{"formula": "tetragonal rutile SnO2", "case": "pair made of a Sb dopant on a Sn site and a Sn-site vacancy (Sb_Sn–V_Sn)", "xc": "HSE06 hybrid DFT", "remark": "Sb_Sn–v_Sn can rearrange into a lower defect", "triple acceptor level (−2/−3) above E_v [eV]": 2.23, "triple acceptor level (−2/−3) below E_c [eV]": 0.61}
{"formula": "o-HfO2", "sg": "Pca21", "case": "pair made of a Mg dopant on a Hf site and a Ti dopant on a Hf site (Mg_Hf–Ti_Hf)", "xc": "PBE0", "remark": "Mg_Hf–Ti_Hf(-4) may not be converged", "transition level (−3/−4) above E_v [eV]": 5.96}
{"formula": "Cd2SO6H2", "sg": "C2/c", "case": "N dopant on an O site (N_O), 8f site, fractional coordinates 0.11, 0.42, 0.41", "xc": "r2SCAN with HSE06 band edges", "donor level (+1/0) above E_v [eV]": 0.97, "donor level (+1/0) below E_c [eV]": 3.60, "acceptor level (0/−1) above E_v [eV]": 2.33, "acceptor level (0/−1) below E_c [eV]": 2.24}
{"formula": "InPrO3 perovskite", "case": "native In interstitial (In_i)", "xc": "r2SCAN with HSE06 band edges", "remark": "further charges may be stable; 4f levels left out", "transition level (+3/+1) above E_v [eV]": 2.98, "transition level (+3/+1) below E_c [eV]": 1.23}
{"formula": "Y2S3", "sg": "Pnma", "case": "Hf dopant on an Y site (Hf_Y), crystallographic site 4c, frac. coords. [0.01, 0.25, 0.19]", "xc": "r2SCAN with HSE06 band edges", "donor level (+1/0) above E_v [eV]": 1.43, "donor level (+1/0) below E_c [eV]": 0.02}
{"formula": "TaZnO3F", "sg": "P-1", "case": "Cl dopant on an O site (Cl_O), 2i position, fractional coordinates 0.21, 0.38, 0.9", "xc": "r2SCAN with HSE06 band edges", "donor level (+1/0) above E_v [eV]": 4.87, "donor level (+1/0) below E_c [eV]": 1.10, "acceptor level (0/−1) above E_v [eV]": 5.78, "acceptor level (0/−1) below E_c [eV]": 0.19}
{"formula": "alpha-PbO", "sg": "No. 129", "case": "Tb-for-Pb substitution", "xc": "HSE06 hybrid DFT", "remark": "further charges may be stable; 4f levels left out", "donor level (+1/0) above E_v [eV]": 1.94, "donor level (+1/0) below E_c [eV]": 0.02}
{"formula": "Ba2Si", "sg": "Pnma", "case": "Er dopant on a Ba site (Er_Ba), crystallographic site 4c, frac. coords. [0.15, 0.25, 0.58]", "xc": "r2SCAN with HSE06 band edges", "remark": "further charges may be stable; 4f levels left out", "donor level (+1/0) above E_v [eV]": 0.30, "donor level (+1/0) below E_c [eV]": 0.00}
{"formula": "Zn3MgS4", "sg": "P-43m", "case": "native S interstitial (S_i)", "xc": "r2SCAN with HSE06 band edges", "double donor level (+2/+1) above E_v [eV]": 0.48, "double donor level (+2/+1) below E_c [eV]": 3.09, "donor level (+1/0) above E_v [eV]": 0.57, "donor level (+1/0) below E_c [eV]": 3.00, "acceptor level (0/−1) above E_v [eV]": 3.32, "acceptor level (0/−1) below E_c [eV]": 0.25}
{"formula": "Rb2In2Te6O16", "sg": "P-1", "case": "O-site vacancy (V_O), 2i position, fractional coordinates 0.27, 0.89, 0.15", "xc": "HSE06 hybrid DFT", "remark": "further charges may be stable", "double donor level (+2/+1) above E_v [eV]": 2.04, "double donor level (+2/+1) below E_c [eV]": 2.27, "donor level (+1/0) above E_v [eV]": 2.30, "donor level (+1/0) below E_c [eV]": 2.01}
{"formula": "SiSe2", "sg": "P21/c", "case": "Al on Si's site, site 4e at 0.36 0.2 0.36", "xc": "r2SCAN+rVV10 with HSE06 band edges", "remark": "further charges may be stable", "acceptor level (0/−1) above E_v [eV]": 0.88, "acceptor level (0/−1) below E_c [eV]": 2.37}
{"formula": "Bi2(SeO3)2(SeO4)", "sg": "C2/c", "case": "F on O's site, site 8f at 0.21 0.4 0.02", "xc": "HSE06 hybrid DFT", "donor level (+1/0) above E_v [eV]": 2.39, "donor level (+1/0) below E_c [eV]": 2.60, "acceptor level (0/−1) above E_v [eV]": 3.11, "acceptor level (0/−1) below E_c [eV]": 1.88}
{"formula": "AlAgTeSe", "sg": "I212121", "case": "Se-site vacancy (V_Se)", "xc": "DD-RSH-CAM", "transition level (+2/0) above E_v [eV]": 0.91, "transition level (+2/0) below E_c [eV]": 1.61, "acceptor level (0/−1) above E_v [eV]": 1.88, "acceptor level (0/−1) below E_c [eV]": 0.63, "double acceptor level (−1/−2) above E_v [eV]": 2.37, "double acceptor level (−1/−2) below E_c [eV]": 0.14}
{"formula": "In4AsP3", "sg": "P-43m", "case": "P-site vacancy (V_P)", "xc": "HSE06 hybrid DFT", "transition level (+3/+1) above E_v [eV]": 0.18, "transition level (+3/+1) below E_c [eV]": 0.96, "transition level (+1/−1) above E_v [eV]": 0.84, "transition level (+1/−1) below E_c [eV]": 0.30}
{"formula": "CuMgP", "sg": "Pnma", "case": "Li dopant on a Mg site (Li_Mg)", "xc": "r2SCAN with HSE06 band edges", "acceptor level (0/−1) above E_v [eV]": 0.01, "acceptor level (0/−1) below E_c [eV]": 0.48}
{"formula": "ScBiO4", "sg": "Cmmm", "case": "F dopant on an O site (F_O), 4g site at (0.31, 0, 0)", "xc": "HSE06 hybrid DFT", "donor level (+1/0) above E_v [eV]": 1.74, "donor level (+1/0) below E_c [eV]": 0.01}
{"formula": "NaYPO4F", "sg": "C2/m", "case": "F-site vacancy (V_F)", "xc": "HSE06 hybrid DFT", "remark": "further charges may be stable", "donor level (+1/0) above E_v [eV]": 5.73, "donor level (+1/0) below E_c [eV]": 1.79, "acceptor level (0/−1) above E_v [eV]": 6.57, "acceptor level (0/−1) below E_c [eV]": 0.95}
{"formula": "Sn3In4O12", "sg": "P1", "case": "Sb dopant on a Sn site (Sb_Sn), 1a position with (x, y, z) = (0.4, 0.69, 0.86)", "xc": "DD-RSH-CAM", "remark": "further charges may be stable", "donor level (+1/0) above E_v [eV]": 3.76, "donor level (+1/0) below E_c [eV]": 0.00}
{"formula": "orthorhombic perovskite YLaO3", "case": "H interstitial (H_i)", "xc": "r2SCAN with HSE06 band edges", "remark": "further charges may be stable", "transition level (+1/−1) above E_v [eV]": 3.68, "transition level (+1/−1) below E_c [eV]": 2.63}
{"formula": "In2S3", "sg": "R-3c", "case": "Sn on In's site", "xc": "r2SCAN with HSE06 band edges", "donor level (+1/0) above E_v [eV]": 1.39, "donor level (+1/0) below E_c [eV]": 0.00}
{"formula": "C10Cl8", "sg": "P21/c", "case": "H interstitial (H_i)", "xc": "r2SCAN+rVV10 with HSE06 band edges", "donor level (+1/0) above E_v [eV]": 0.24, "donor level (+1/0) below E_c [eV]": 2.67, "acceptor level (0/−1) above E_v [eV]": 1.53, "acceptor level (0/−1) below E_c [eV]": 1.39}
{"formula": "SnZn2SiAs4", "sg": "I-4", "case": "Sb dopant on a Sn site (Sb_Sn)", "xc": "HSE06 hybrid DFT", "donor level (+1/0) above E_v [eV]": 1.23, "donor level (+1/0) below E_c [eV]": 0.13}
{"formula": "Au2BaO4", "sg": "I41/a", "case": "Cl dopant on an O site (Cl_O)", "xc": "HSE06 hybrid DFT", "donor level (+1/0) above E_v [eV]": 2.29, "donor level (+1/0) below E_c [eV]": 0.81}
{"formula": "Mg2SeS", "sg": "R-3m", "case": "H interstitial (H_i)", "xc": "r2SCAN with HSE06 band edges", "remark": "further charges may be stable", "transition level (+1/−1) above E_v [eV]": 2.15, "transition level (+1/−1) below E_c [eV]": 0.75}